Calculated properties

r2SCAN+rVV10 run on rhombohedral CoO(OH) (space group R3m), (112̄0) facet, no spin finished: ionization potential = 5.39 eV
r2SCAN+U run on epsilon-FeO(OH) (space group Pmn2₁), (010) facet finished: ionization potential = 5.34 eV
r2SCAN run on monoclinic Ca₂Y₂MnFeZr₂O₁₂(010) (space group Cc) finished: ionization potential = 5.23 eV
PBEsol run on tetragonal Ta₄Ir₅As₅(110) (space group I4̄) finished: ionization potential = 4.56 eV